crystal  symmetry  system  method  remark  result
clean Cu(111) surface  -  reaction [C4H10N]* + HfCp(NMe2)3 → NMe2* + [C4H10N]Hf(C5H5)(NMe2)2 (HfCp(NMe2)3 = (cyclopentadienyl)tris(dimethylamido)hafnium) at a full inhibitor layer of butylamine (bound by BuNH2 → C4H10N* + ½ H2; 6.1 per nm²), less one molecule per cell,, 1.48 nm² supercell, gas pressure 10 Pa  transition-state theory on r2SCAN+rVV10  not checked against measurements; a higher saddle may lie on the way; an inhibitor lifts off the surface, over an unknown barrier; from a constrained structure, not a true saddle; includes a rearrangement of the surface; the top may be a constrained point on the way into the layer; with estimated vibrations  lg(A/s⁻¹) for the forward reaction of the adsorbed reactant, T = 250 °C 12.7; log10(k/s⁻¹) from the adsorbed state at 250 °C -11.2
4H-SiC  -  substitutional palladium on the carbon site, Wyckoff 2b site, 4-fold coordinated by Si, mean neighbour distance 1.88 Å  hybrid DFT (HSE06)  a charge may not be stable  lowest stable charge state q -1 e
polar orthorhombic HfO₂  Pca2₁, No. 29  silver interstitial  DD-RSH-CAM  a further charge may be stable; a lower state may be missing; the carriers may be the host's own; this method missed its lab check  maximum stable charge state 3 e; lowest stable charge state q -1 e
isolated Zn atom on substrate-free 1H-MoSe₂ single layer with a through-thickness Se divacancy, one Se atom missing from each face at the same lateral site  -  relaxed adsorption geometry  r2SCAN+rVV10  -  Bader effective charge of Zn, positive for electron loss 0.29 e; Hirshfeld moment on Zn 0.00 Bohr magnetons; N↑ − N↓ 0 Bohr magnetons; nearest-neighbor Zn–Mo distance 2.57 Å
amorphous Si3N4 with 4.3 NH2 and 4.3 NH per nm²  -  reaction [C2H3O2]* + Ti(NMe2)4 → NMe2* + [C2H3O2]Ti(NMe2)3 (Ti(NMe2)4 = tetrakis(dimethylamido)titanium) at a full inhibitor layer of acetic acid (bound by AcOH + NH2* → C2H3O2* + NH3; 4.3 per nm²), less one molecule per cell,, 1.16 nm² cell  ωB97M-V//r2SCAN+rVV10  not checked against measurements; its edge-sharing tetrahedra may be unusually reactive; one patch of a glass that a learned potential made; the slab has a lower form  transition-state energy relative to the separated reactants 1.75 eV; activation barrier from the adsorbed state 2.76 eV; reaction energy to the adsorbed products, relative to the separated reactants -1.25 eV; reaction energy between isolated reactants and isolated products -0.70 eV
211 MAX phase Ta₂AlC  -  -  RPBE + Boltzmann transport  the same calculation in r2SCAN missed its lab check  ρ_a(295 K), phonon-limited 10.7 μΩ·cm; c-axis phonon-limited resistivity at 295 K 52.4 μΩ·cm; orientationally averaged phonon-limited resistivity at 295 K 14.6 μΩ·cm
amorphous 2:1:1 indium-gallium-zinc oxide  -  O atom (neighbours In at 2.08 Å (which has 6 O), In at 2.16 Å (5 O), In at 2.26 Å (5 O), In at 2.26 Å (6 O)), defect-free, melt-quenched sample 3  LAK ΔSCF on r2SCAN geometries  not checked against measurements; a learned potential made the glass  O 1s XPS binding energy shift vs. the mean over O atoms in the defect-free film 0.16 eV
Si₄O₅N₂ on (001)-oriented Si  -  Si atom (bonded to 1 H at 1.49 Å, 2 O at 1.62 to 1.64 Å and 1 Si at 2.48 Å; bonded to the added H; 0.1 Å into the Si from the interface) at interstitial H (charge 0; spin moment 1 μB; 0.4 Å into the Si from the interface) in a stack  r2SCAN ΔSCF on HSE06 geometries  atoms' shifts narrowly missed their lab check; one small model of the interface; the mean of any spin-split line; the frozen core made Si's shifts 12% too large in test molecules  Si 2p core-level shift relative to the same atom in the defect-free structure -0.13 eV
NH₂⁻ + H dissociation channel of electron attachment to an isolated NH₃ molecule  -  -  B2GP-PLYP-D3(BJ)//ωB97X-D3(BJ)  not checked against measurements  0 K thermochemical limit for the reaction 3.81 eV
bare Ru(0001)  -  reaction Ta(NMe2)5 → Ta(NMe2)4* + NMe2* (Ta(NMe2)5 = pentakis(dimethylamido)tantalum) at a full inhibitor layer of acetic acid (bound by AcOH → C2H3O2* + ½ H2; 7.6 per nm²), 1.57 nm² cell, gas at 10 Pa  transition-state theory on r2SCAN+rVV10  not checked against measurements; a surface atom is drawn up, over an unknown barrier; from a constrained structure, not a true saddle; its electronic state is in doubt; the final products' energy is unknown; the top may be a constrained point on the way into the layer; with estimated vibrations  lg(r_net / s⁻¹) per site, competing pathways excluded, T = 150 °C -68.3; lg(r_net / s⁻¹) per site, competing pathways excluded, T = 250 °C -56.5; lg(r_net / s⁻¹) per site, competing pathways excluded, T = 350 °C -48.4
amorphous 3:1:2 indium-gallium-zinc oxide  -  O atom (bonded to 2 In and 2 Zn; to 3 In and 1 Zn without the defect; 2.55 Å from the defect) at interstitial H (charge -1; as H on metal; nearest metals In at 1.8 Å, In at 2.1 Å, Zn at 2.6 Å, Ga at 3.1 Å and In at 3.2 Å)  LAK on r2SCAN geometries  such values missed their lab check; a learned potential made the glass; usually not the lowest form at this charge  ¹⁷O C_Q -3.27 MHz
amorphous In-Zn oxide (In:Zn = 1:3)  -  Zn atom (bonded to 4 O; 3.90 Å from the defect) at interstitial H (charge -1; as H on metal; nearest metals Zn at 1.7 Å, Zn at 1.7 Å, In at 2.6 Å, Zn at 2.8 Å and Zn at 3.0 Å)  LAK on r2SCAN geometries  such values missed their lab check; a learned potential made the glass; usually not the lowest form at this charge; includes a lasting rearrangement of the glass  ⁶⁷Zn quadrupole coupling constant (C_Q) 19.1 MHz
gaseous TiF4(C2H4)  -  name: (ethylene)tetrafluorotitanium  binary-encounter-Bethe (BEB) theory on Hartree-Fock orbitals with an ωB97M-V threshold  not checked against measurements; Hartree-Fock's electronic state may differ from DFT's  maximum total ionisation cross section by electron impact 10.7 Å²; electron energy at the peak of the ionisation cross section 106 eV
bare, unpassivated (101̄0) AlN  -  surface Al atom (bonded to 3 N, and to C of the adsorbate; 0.2 Å above the adsorbate-free surface's top heavy atom) beside reacted SiMe4 (split into C3H9Si (on Al and N) and CH3 (on Al)), adsorbed at a surface density of 1.08 × 10¹⁴ per cm²  r2SCAN ΔSCF on r2SCAN+rVV10 geometries  its lab check passed, but had no case like this; other products may be lower  ΔE_B(Al 2p3/2) relative to the substrate line 0.32 eV; initial-state component of the Al 2p3/2 binding energy shift with respect to the substrate line 0.18 eV; relaxation contribution to the Al 2p3/2 chemical shift with respect to the substrate peak 0.14 eV
Be-substituted rocksalt MgO (4 Be_Mg per 16-f.u. cell)  -  one quasi-random cell, (001) film at 0% biaxial strain, space group P1, pseudocubic axes a ≤ b, single domain at 0 K and fixed strain  DFT (PBEsol)  the same calculation in r2SCAN+rVV10 missed its lab check; r2SCAN+rVV10 misses the rise in permittivity seen in real (Be,Mg)O films  mean static dielectric constant ε_0 10.2; static dielectric constant perpendicular to the film 10.6; static dielectric tensor component ε_aa 9.80; zero-frequency dielectric constant for E ∥ b 10.3; static permittivity parallel to the c axis 10.6
α-Al₂O₃  R3̄c, No. 167  nitrogen interstitial, C1 geometry, q = 0  RPBE at r2SCAN's lattice  -  N–O bond length at the defect 1.344 Å
the gas-phase dissociative electron attachment e⁻ + HfF2(NH3) → HfF(NH3) + F⁻  -  -  ωB97M-V//ωB97X-D3(BJ)  not checked against measurements; the spin-orbit correction may lower a closed shell slightly too much  0 K thermochemical limit for the reaction 3.38 eV
gas-phase dissociative ionization e⁻ + Hthd → (CH3)2CC(OH)CHC(O)C(CH3)3 + CH3⁺ + 2 e⁻  -  parent molecule: 2,2,6,6-tetramethyl-3,5-heptanedione (enol)  B2GP-PLYP-D3(BJ)//ωB97X-D3(BJ)  this method's mean absolute error is over its lab check's limit  0 K thermochemical limit for the reaction 12.88 eV
wurtzite ZnO  P63mc  F on O's site next to N on O's site, charge 0, atom: N with 4 Zn at 1.88 to 1.94 Å, part of the defect  DFT (r2SCAN)  -  N Bader charge q (ground state) -1.48 e
CrB₄  Immm, No. 71  relaxed using the r2SCAN functional, a the shortest axis and c the longest  DFT (PBEsol)  the lattice has imaginary phonons at 295 K in one or more functionals  product of bulk resistivity and electron mean free path for current along a, with constant mean free path 82.3 ×10⁻¹⁶ Ω m²; (ρ₀λ)_b, constant mean free path 22.7 ×10⁻¹⁶ Ω m²; ρ₀λ product along c (constant mean free path approximation) 30.7 ×10⁻¹⁶ Ω m²; ρ×λ figure of merit (constant mean free path, from the isotropic average of the conductivity tensor) 33.7 ×10⁻¹⁶ Ω m²
GaN  -  iron-hydrogen pair (Fe_Ga–Hᵢ), charge +1, C3v symmetry, atom: the defect's H, with 1 N and 1 Fe as neighbours  DFT (r2SCAN)  -  largest eigenvalue of the on-site force-constant matrix (all other atoms held fixed) 41.3 eV/Å²; middle eigenvalue of the on-site force-constant matrix with all other atoms held fixed 2.10 eV/Å²; on-site IFC (softest axis, other atoms fixed) 2.03 eV/Å²; ΔZPE (H − D, harmonic approximation) 85 meV
clean Si(001)-2×1, calculated in a cell of four dimers  -  reaction SiH4(g) → SiH3* + H* (dissociative adsorption) at the two atoms of one dimer (bare Si and bare Si), 1.18 nm² cell  HSE06-D3(BJ)//r2SCAN+rVV10  not checked against measurements  pre-reaction adsorption energy, negative when bound -0.49 eV; product energy referenced to the separated reactants -2.28 eV
amorphous In-Ga-Zn oxide (In:Ga:Zn = 1:1:4)  -  O atom (bonded to 4 Zn; 3.67 Å from the defect) at interstitial H (charge -1; as a hydroxyl; nearest metals Zn at 2.2 Å, Zn at 2.3 Å, In at 2.5 Å, Zn at 2.7 Å and Zn at 2.9 Å)  HSE06 on r2SCAN geometries  such values missed their lab check; a learned potential made the glass; metals trap two of the electrons, and in HSE06 such forms are almost never as stable as charge +1; includes a lasting rearrangement of the glass; the sign means little, as η is near 1  ¹⁷O C_Q 2.54 MHz
entrance-channel complex of the gas-phase TiCl₄ + H₂O₂ → Ti(OOH)Cl₃ + HCl protolysis  -  S = 0  ωB97X-D3(BJ)  -  entropy difference ΔS vs. free reactants (298 K, 1 bar) -143.8 J/(mol K); net charge of the first reactant fragment from Hirshfeld population analysis -0.13 e
Hf/N-terminated HfN(100) with adsorbed Hf(NH)  -  -  rev-vdW-DF2  the program warned about an electronic state  closest Hf(ads)–N(surf) contact 2.10 Å; d_min(Hf_ads-Hf_surf) 3.06 Å; closest N(ads)–Hf(surf) contact 2.13 Å; hafnium–nitrogen bond length in the adsorbate 1.96 Å; nitrogen–hydrogen bond length in the adsorbate 1.02 Å
N diffusion along the Σ5 (210)[001] symmetric tilt grain boundary in fcc Rh  -  -  DFT (PBEsol)  the same calculation in r2SCAN missed its lab check  activation energy for diffusion along [001] (including any defect formation energy) 0.84 eV; activation energy for diffusion along [12̄0] (including any defect formation energy) 1.06 eV; activation energy in the easiest direction minus the bulk value -0.56 eV; activation energy in the easiest direction minus the bulk value, plus the segregation energy -1.78 eV
Al(CH3)2F adsorbed on Al-terminated γ-TiAl(110)  -  -  detailed balance with unit sticking on RPBE//rev-vdW-DF2  the same calculation in rev-vdW-DF2 missed its lab check on binding energies  log10 of the rate constant for desorption in s⁻¹ at 200 °C 11.6; log10 of the rate constant for desorption in s⁻¹ at 300 °C 12.7; log10 of the rate constant for desorption in s⁻¹ at 400 °C 13.5
AlH₂Br on Al-terminated Al₃Ta(110)  -  -  r2SCAN+rVV10//rev-vdW-DF2  the same calculation in rev-vdW-DF2 missed its lab check  ΔE_ads (negative for stable adsorption) -2.44 eV; formation energy relative to Al(s), HBr(g) and H₂(g) -2.54 eV
glassy InGaZnO₄  -  O atom (neighbours Ga at 1.88 Å (which has 4 O), Zn at 2.09 Å (5 O), In at 2.21 Å (4 O), In at 2.36 Å (5 O); 3.15 Å from the defect) at an O vacancy (charge +1; the missing O was bonded to 2 In and 1 Zn; nearest metals In at 1.9 Å, In at 1.9 Å, Zn at 2.9 Å, Zn at 3.4 Å and Ga at 3.6 Å)  DFT (r2SCAN)  not checked against measurements; a learned potential made the glass; this form is never the stable one in HSE06  isotropic ¹⁷O hyperfine constant a_iso -76.0 MHz; ¹⁷O HFC tensor principal value of least magnitude -59.0 MHz; intermediate-magnitude principal value of the ¹⁷O hyperfine tensor -59.0 MHz; principal value of A(¹⁷O) with the largest magnitude -110 MHz
V_O + F near the interface of a-SiO₂ on a-InGaZnO₄  -  3.1 Å into the a-InGaZnO₄ from interface 2  DFT (r2SCAN)  one site in one model; not checked against measurements  F binding energy relative to interstitial F 5.1 Å into a-InGaZnO₄, positive if bound, E_F at the CBM of a-InGaZnO₄ 2.21 eV
hydroxyl-terminated β-Ga₂O₃(010), 5.8 terminal OH and 5.8 bridging OH per nm²  -  reaction O-H* + InMe2(dmp) → O-InMe(dmp)* + CH4 (first ligand exchange; dmp = 3-dimethylaminopropyl), periodic surface cell, 1.37 nm²  RPBE//r2SCAN+rVV10  r2SCAN+rVV10 missed its lab check on barriers; a higher saddle may lie on the way; a lower path may exist  activation energy from the adsorbed state 0.61 eV; transition-state energy relative to the separated reactants 1.18 eV; E_a,overall incl. desorption (largest energy increase from any state to a later one) 1.18 eV
surface dissociation step Si₂(ad) → 2 Si(ad) on molybdenum(321)  -  -  rev-vdW-DF2  this method missed its lab check; an adsorbate's atoms are at most weakly bonded to each other  barrier height from the adsorbed reactant to the transition state 0.35 eV